Calculated properties

Q: What does optB88-vdW give for tin zinc oxide (SnZnO2) (P4mm) (remark: doubtful: the cell is unstable against strain in DFT)?
A: The Hill shear modulus is 17.16 GPa, the Hill Young's modulus EH is 45.68 GPa, the c11 is 108.2 GPa, the c12 is 96.98 GPa, the c13 is 23.48 GPa and the c33 is 31.15 GPa.

Q: What does rigid-ion Morse (force field) give for ordered Sn0.5Si0.5O2 (P2_1) (remark: doubtful: it relaxed to a cell whose proportions differ from the given one's by over 8%)?
A: The Hill shear modulus is 30.16 GPa, the Hill Young's modulus EH is 62.64 GPa, the isotropic Poisson ratio (VRH) is 0.038, the longitudinal sound speed in the polycrystalline material is 3.954 km/s, the transverse acoustic velocity vT in polycrystalline form is 2.740 km/s and the θD from elastic constants is 363.6 K.

Q: What does r²SCAN+rVV10 give for SnS2 (I-42d)?
A: The Hill shear modulus is 11.26 GPa, the Hill Young's modulus EH is 28.33 GPa, the relative total energy (Fd-3m phase taken as zero) is 110.3 meV per atom, the isotropic Poisson ratio (VRH) is 0.258 and the longitudinal sound speed in the polycrystalline material is 3.035 km/s.

Task: estimate the PBEsol result for wurtzite CuCl (P63mc).
Answer: Hill shear modulus 10.57 GPa, Hill Young's modulus EH 29.99 GPa, c11 72.59 GPa, c12 54.24 GPa and c13 53.64 GPa
As measured, CuCl (F-43m) has a shear modulus of 8.9 GPa and a Young's modulus of 24.8 GPa.

Task: estimate the MACE-MPA-0 (machine-learned potential) result for magnesium mercury zinc oxide (Mg2HgZn2O5) (R3m).
Answer: Hill shear modulus 33.17 GPa, Hill Young's modulus EH 90.12 GPa, c11 161.4 GPa, c12 77.56 GPa, c13 70.01 GPa and c33 199.6 GPa

Q: What does rigid-ion Morse (force field) give for cobalt zinc oxide (CoZnO2) (P3m1) (remark: not the ground state)?
A: The Hill shear modulus is 36.14 GPa, the Hill Young's modulus EH is 99.44 GPa, the c11 is 190.8 GPa, the c12 is 123.3 GPa, the c13 is 107.5 GPa and the c33 is 154.2 GPa.

Q: What does MACE-MPA-0 (machine-learned potential) give for RuNbO4 (P21/c)?
A: The Hill shear modulus is 61.32 GPa, the Hill Young's modulus EH is 167.4 GPa and the relative total energy (Cmmm phase taken as zero) is -17.17 meV per atom.

Task: estimate the PET-OMat-S (machine-learned potential) result for intermetallic CoCu (Imma).
Answer: Hill shear modulus 68.41 GPa, Hill Young's modulus EH 181.0 GPa, Γ-point frequency of the computational cell's topmost phonon branch 281.6 cm-1, relative energy vs. R-3m ordering 17.27 meV per atom, isotropic Poisson ratio (VRH) 0.323 and longitudinal sound speed in the polycrystalline material 5.398 km/s